[r²SCAN+rVV10] Co(0001) on La2O3(0001) (A-type sesquioxide structure) (remark: this method failed a lab check: a work of adhesion's change between two substrates): work of separation = 1.23 J/m^2, metal–substrate work of adhesion Wa (not exceeding 2σ_metal) = 1.23 J/m^2, contact angle θ = 121 degrees
[r²SCAN+rVV10] boron subarsenide (101̄1)/cubic gallium nitride (110) interface: work of separation = 3.53 J/m^2, closest atomic contact across the interface = 1.55 Å, interface dipole Δ = 1.28 eV
[r²SCAN+rVV10] LiRhO₂(0001)/calcium cyanamide (011̄2) interface: work of separation = 0.99 J/m^2, closest atomic contact across the interface = 1.96 Å, interface dipole Δ = -1.40 eV
[HSE06 with spin–orbit coupling] In₀.₃₇₅Al₀.₆₂₅As₀.₅₆₂₅P₀.₄₃₇₅/indium phosphide heterojunction, coherently strained to (001)-oriented InP: conduction band offset Ec(InP) − Ec(In₀.₃₇₅Al₀.₆₂₅As₀.₅₆₂₅P₀.₄₃₇₅) = -0.434 eV, valence band offset Ev(In₀.₃₇₅Al₀.₆₂₅As₀.₅₆₂₅P₀.₄₃₇₅) − Ev(InP) = 0.072 eV, calculated band gap of In₀.₃₇₅Al₀.₆₂₅As₀.₅₆₂₅P₀.₄₃₇₅ = 1.747 eV, calculated band gap of InP = 1.384 eV
[r²SCAN with hybrid band edges] amorphous Hf₀.₉Si₀.₁O₁.₄₅N₀.₃₆ on top of ML tungsten disulfide (remark: a learned potential made the glass; this method failed its lab check): conduction band offset Ec(Hf₀.₉Si₀.₁O₁.₄₅N₀.₃₆) − Ec(WS₂) = 1.685 eV, valence band offset Ev(WS₂) − Ev(Hf₀.₉Si₀.₁O₁.₄₅N₀.₃₆) = 1.165 eV
[r²SCAN+rVV10] AlGaAs₂(100) [zincblende (110)]/InGaP₂(100) [zincblende (110)] stack (remark: not checked against measurements): valence band offset Ev(AlGaAs₂) − Ev(InGaP₂) = 0.08 eV, conduction band offset Ec(AlGaAs₂) − Ec(InGaP₂) = 0.07 eV
[r²SCAN+rVV10] tungsten diphosphide (010)/yttrium oxyfluoride (0001) interface: closest atomic contact across the interface = 2.90 Å, interface dipole Δ = 0.02 eV
[r²SCAN] largely disordered Al₃Pt/amorphous hafnium oxide (remark: a learned potential made the glass): separated-electrode WF = 4.183 eV, work of separation W_sep without relaxation = 2.386 J/m^2
[r²SCAN+rVV10] TmMg(100)/strontium hydride chloride (001) interface (remark: this method failed a lab check: work of separation): work of separation = 0.52 J/m^2
[r²SCAN] Sr₅Si₃/SiGe(110) interface: interfacial energy = 0.43 J/m^2
[HSE06 with r²SCAN's spin-orbit shift] HfSSe on WSe2: calculated band gap of WSe₂ = 1.720 eV, calculated band gap of HfSSe = 1.411 eV
[r²SCAN+rVV10] zirconium silicon sulfide (001)/lanthanum oxychloride (001) interface: closest atomic contact across the interface = 3.29 Å, interface dipole Δ = 0.00 eV
[r²SCAN with HSE06 band edges] crystalline Hf₃WC₄/amorphous alumina (remark: a learned potential made the glass; doubtful): EF − Ev at the interface = 4.413 eV
[r²SCAN] Ca₅Ag₃/SiGe(001) interface: interfacial energy = -0.93 J/m^2
[r²SCAN+rVV10] titanium trialuminide (112)/Nb₅Te₄(110) interface: work of separation = 1.49 J/m^2, closest atomic contact across the interface = 2.65 Å, Φ(TiAl₃) − Φ(Nb₅Te₄) = 0.36 eV
[r²SCAN+rVV10] copper indium diselenide (110)/copper gallium diselenide (110) stack (remark: this method missed its lab check): conduction band offset Ec(CuInSe₂) − Ec(CuGaSe₂) = -0.51 eV